ZrTi9Ge6 (zirconium titanium germanide) (space group Amm2, orthorhombic), 9 GPa | rSCAN | DOS within ~0.4 eV of EF: 0.619 states/eV per atom
GeSc2Se2Te2 (space group P1) | AM05 (remark: doubtful: it includes the strain energy of another functional's geometry) | ΔE relative to the Imm2 configuration: 29.11 meV atom⁻¹
Sr3HfTi2O9 (strontium hafnium titanium oxide) (space group P4/mmm, tetragonal), under uniaxial strain of -1.2% in the [001] direction | PBEsol | electron effective mass: 0.61 m₀
SnMgO2 (tin magnesium oxide), free-standing 2D crystal, in-plane strain: +1%, biaxial | PBE (remark: doubtful) | hole effective mass mh* harmonically averaged over directions: 1.462 m₀
quadruple perovskite calcium copper titanium oxide | PBE | lattice parameter a: 7.460 Å | crystal density: 4.912 g/cm3 | mean nearest-neighbour distance: 2.013 Å | minimum first-shell coordination distance d_min of Ca: 2.617 Å | longest Ca bond length in the first coordination shell: 2.617 Å [measured: a = 7.382 Å]
TiTaNbCo9 intermetallic (space group Amm2, orthorhombic), under uniaxial strain of -1% in the [100] direction | PBE (remark: doubtful: the cells may be in different spin or electronic states, so their differences needn't come from the stated change) | DOS within ~0.4 eV of EF: 1.192 states/eV per atom | maximum site-projected spin moment: 0.000 Bohr magnetons | strain energy: -5.485 meV atom⁻¹ | σ (uniaxial, tension positive): -1.832 GPa
Fe2Co3Ni3 intermetallic (space group P4mm, tetragonal) | PBEsol | DOS within ~0.2 eV of EF: 0.812 states/eV per atom | spin polarization near EF: -52.92 % | maximum site-projected spin moment: 2.691 Bohr magnetons
Ba3MgV2O9 (barium magnesium vanadium oxide) (space group P-3m1, trigonal) | PBE+U | V/N: 13.0 A^3/atom